Simulation summary

DFT-r2SCAN predicts that Cd₆Cu₇ [I-43m] has a K_0 of 92 GPa.
DFT-r2SCAN predicts that HgMg₂Te₃ [P3₁] has a K_0 of 38 GPa.
DFT-PBEsol predicts that MgN₃Ti₂ [C2/m] has a K_0 of 246 GPa.
DFT-r2SCAN predicts that HfN₄TiZn₂ [Pc] has a K_0 of 184 GPa.